Calculated properties

r²SCAN with HSE06 band edges predicts that Hf$_{3}$Si on top of amorphous HfO$_{2}$ (remark: a learned potential made the glass; doubtful) has a hole barrier of 4.37 eV.
r²SCAN+rVV10 predicts that orthorhombic RuAs$_{2}$(010) covered by orthorhombic W$_{2}$C(010) has a shortest distance across of 2.38 Å and an interface dipole of -0.411 eV.
r²SCAN+rVV10 with HSE06 band edges predicts that a tetragonal HfSiO$_{4}$(100)/cubic CaF$_{2}$(111) stack has a valence offset (film less substrate) of 1.22 eV and a conduction offset (film less substrate) of -0.979 eV.
r²SCAN+rVV10 with HSE06 band edges gives a cubic PbS(100)/cubic BaZrO$_{3}$(100) stack, lattice match 3 a valence offset (film less substrate) of 2.49 eV and a conduction offset (film less substrate) of -1.75 eV.
HSE06+SOC predicts that an Al$_{0.125}$Ga$_{0.875}$P/GaAs$_{0.0625}$P$_{0.9375}$ heterostructure (substrate: GaP(001)) has an electron barrier from the first layer into the second of 0.0537 eV, a hole barrier from the first layer into the second of -0.130 eV, a theoretical first layer's gap of 2.23 eV and a theoretical second layer's gap of 2.15 eV.
r²SCAN+rVV10 gives I-42d AgAlS2(101) on Fd-3m Ge(110) a work of separation of 1.05 J/m², a shortest distance across of 2.33 Å and an interface dipole of 0.299 eV.
r²SCAN+rVV10 gives cubic CdS(110) covered by cubic SrF$_{2}$(110) a work of separation of 0.727 J/m², a shortest distance across of 2.30 Å and an interface dipole of -1.64 eV.
r²SCAN+rVV10 predicts that cubic CsBr(110) covered by cubic Ag(110) (remark: this method failed a lab check: work of separation) has a work of separation of 0.435 J/m².